Simulation summary

When InN (space group F-43m) (-2.4% biaxial strain in the (001) plane) is calculated with PET-OMAD-S+D3(BJ) (machine-learned potential), the strain energy Es is 7.699 meV/atom and the ⟨σ∥⟩ (tension positive) is -3.405 GPa.
When RbK2TlBr4 (space group P2/m) (on the lattice of RbK2TlCl4) is calculated with DFT-HSE06, the computed VBM–CBM gap is 4.58 eV.
When barium lanthanum hafnium oxide (BaLa2HfO6) (space group R3, rhombohedral) is calculated with SevenNet-0 (machine-learned potential), the cell volume per atom is 17.3 Å^3/atom.
We ran DFT-r2SCAN on CuAl2 intermetallic (space group Cmcm, orthorhombic) and found that its bulk resistivity at room temperature is 5.4 uOhm cm. Experimentally, CuAl2 (I4/mcm) has a resistivity of 6 μΩ cm.